DFT results

GGA-PBEsol gives ZnS (space group P3m1, trigonal) (ε_biax = +1.6% in the (0001) plane) a lowest optical phonon at the zone centre (negative if imaginary) of 33.42 cm⁻¹, a mean electronic relative permittivity of 6.071, a long-wavelength refractive index (mean over directions) of 2.464 and a birefringence (extraordinary less ordinary index) of -0.014. Experiment gives unstrained ZnS (phase not stated) an electronic permittivity of 5. Experiment gives unstrained ZnS (wurtzite, P63mc) a size of the birefringence of 0.004 (single crystal, at 1400 nm). Experiment gives unstrained ZnS (β, F-43m) a refractive index of 2.3 (300 K).
GGA-PBEsol gives MgCaO2 (space group R-3m, rhombohedral) a lowest optical phonon at the zone centre (negative if imaginary) of 207.9 cm⁻¹, a mean electronic relative permittivity of 3.684, a long-wavelength refractive index (mean over directions) of 1.919 and a birefringence (extraordinary less ordinary index) of -0.005.
HSE gives rock-salt InN (shear strain of +4.5% between the [110] and [001] directions) a lowest optical phonon at the zone centre (negative if imaginary) of 277.8 cm⁻¹.
r2SCAN+D3(BJ) predicts that WHf2S5Te (space group P3m1, trigonal) has a lowest optical phonon at the zone centre (negative if imaginary) of 18.63 cm⁻¹.
vdW-DF-C09 gives SrPtZn (space group P-6m2, hexagonal) a lowest optical phonon at the zone centre (negative if imaginary) of 95.61 cm⁻¹.
r²SCAN gives KRhTe2 (space group R-3m, rhombohedral) a lowest optical phonon at the zone centre (negative if imaginary) of 89.09 cm⁻¹.
PET-MAD-S 1.6 (machine-learned potential) predicts that CaMgSe2 (space group R3m, rhombohedral) has a lowest optical phonon at the zone centre (negative if imaginary) of 105.1 cm⁻¹, a mean lattice thermal conductivity at 300 K of 4.486 W/(m K), a lattice thermal conductivity across the c axis at 300 K of 4.243 W/(m K), a lattice thermal conductivity along the c axis at 300 K of 4.970 W/(m K) and a mean lattice thermal conductivity at 300 K with a single isotope of each element of 4.624 W/(m K).
PBEsol+D4 predicts that LiICl2 (space group P63/mmc, hexagonal) has a lowest optical phonon at the zone centre (negative if imaginary) of -34.04 cm⁻¹.